Simulation summary

ordered In$_{0.25}$Ga$_{0.5}$Al$_{0.25}$Sb (Amm2, No. 38), -3% equibiaxial strain in (100) / MACE-MPA-0 (machine-learned potential) / E$_{strain}$ 17.02 meV atom⁻¹ / direction-averaged in-plane stress σ$_{ip}$ (positive for tension) -2.933 GPa
fergusonite LaNbO4 (C2/c), +2% biaxial strain in the (010) plane, other dimensions held / DFT-r2SCAN / E$_{strain}$ 10.14 meV atom⁻¹ / direction-averaged in-plane stress σ$_{ip}$ (positive for tension) 5.487 GPa
Ag8Al (I4/mmm), -3% biaxial strain in the (110) plane / DFT-PBEsol (remark: doubtful) / E$_{strain}$ 10.11 meV atom⁻¹
theta-Al$_{2}$O$_{3}$, uniaxial strain ε = +0.8% along [100] / PET-OMAD-S (machine-learned potential) / E$_{strain}$ 0.355 meV atom⁻¹ / axial stress under uniaxial loading (tensile positive) 1.477 GPa
LaYMo$_{2}$N$_{6}$ (Pm, No. 6), uniaxial strain ε = -1.2% along [001] / DFT-PBEsol / E$_{strain}$ 0.747 meV atom⁻¹ / axial stress under uniaxial loading (tensile positive) -1.255 GPa
GaAs (P4$_{2}$/mnm, No. 136), +2.4% equibiaxial strain in (001) / PET-OMat-S (machine-learned potential) / E$_{strain}$ 9.451 meV atom⁻¹ / direction-averaged in-plane stress σ$_{ip}$ (positive for tension) 2.391 GPa
VNi (P2$_{1}$/m, No. 11), uniaxial strain ε = +1.6% along [010] / SevenNet-l3i5 (machine-learned potential) / E$_{strain}$ 1.718 meV atom⁻¹ / axial stress under uniaxial loading (tensile positive) 2.944 GPa
In$_{3}$Al$_{3}$NP$_{5}$ (P3m1, No. 156), uniaxial strain ε = +1% along [1$\bar{1}$00] / r²SCAN+D4 / E$_{strain}$ 0.709 meV atom⁻¹ / axial stress under uniaxial loading (tensile positive) 1.125 GPa